Calculated properties

Within r²SCAN, the rubidium beryllium fluoride RbBeF$_{3}$ (#221) is found to have a cell volume per atom of 11 A^3/atom.
Within r2SCAN+rVV10, Li$_{3}$VO$_{4}$·8H$_{2}$O (#1) is found to have a computed VBM–CBM gap of 4.5 eV.